PBE predicts that Ba2TiSnO6 in P4/mmm (+0.5% biaxial strain in the (001) plane) has an electron effective mass m* of 0.29 mₑ.
LDA predicts that Ca2OF2 in Cmmm (at 3 GPa) has an electron effective mass m* of 0.63 mₑ.
LDA gives K2NiF4-type dicalcium silicate in I4/mmm, tetragonal an electron effective mass m* of 0.61 mₑ.
r2SCAN predicts that rhombohedral ScAlGa2O6 in R3, rhombohedral has an electron effective mass m* of 0.39 mₑ.